Computed values

KBa₂BiO₅ (Immm), N-for-O substitution (N_O) (next to 1 Bi), 1 of 20 replaced by DFT (PBEsol) => substitution energy 4.87 eV
Y2IrNi (P21/m), (100) surface, 5.2 Å film by HSE12+SOC => work function 2.67 eV
HInO₂ (P2₁3), Cd-for-In substitution (Cd_In), 1 of 8 replaced by r2SCAN+rVV10 => substitution energy 3.32 eV
MgBi2O4 (C2/m), As substituting for O (next to 1 Bi and 2 Mg), 1 in 16 by DFT (r2SCAN) => net spin moment of the cell 1 μB, largest spin moment on one atom 0.503 μB